Calculated properties

* Nb2WS4Te2 [P3m1]: rev-vdW-DF2 average volume per atom 21.7 Å3/atom
* K3MnO4 [I-42m]: SevenNet-0+D3(BJ) (machine-learned potential) lowest zone-center optical phonon frequency (negative if imaginary) -56.41 cm-1